Simulation summary

With RPBE//rev-vdW-DF2, we obtain for decomposition of surface-bound SiHOC(CH3)(CHC(CH3)(O)) to adsorbed acetylacetonate and adsorbed SiH on molybdenum (110) (acac: acetylacetonate) (remark: not checked against measurements) an energy change of the surface reaction, each species adsorbed on its own of -0.94 eV.
With rev-vdW-DF2//r²SCAN+rVV10, we obtain for the reaction aniline → C6H6N* + H* (by C-H scission) on pristine Ru(0001) (1.01 nm² cell) (remark: not checked against measurements) an adsorbed-product state energy with respect to the isolated reactants of -2.67 eV.
Calculations on cyclo[CCH(O)CH2CH2CCHCH2CH2]* + O* → cyclo[CCH(O)CH2CH2CCHCH2CH]* + OH* on Rh(111) with optB88-vdW//rev-vdW-DF2 (remark: not checked against measurements) yield an energy change of the surface reaction, each species adsorbed on its own of -0.09 eV.
With optB88-vdW//rev-vdW-DF2, we obtain for the breakup of surface-bound CH3C(CH2)(CH3)N into surface-bound CH3C(CH2)CH3 and N fragments on (10-11)-oriented, N-terminated epsilon-phase TaN (remark: not checked against measurements) an energy change of the surface reaction, each species adsorbed on its own of -0.35 eV.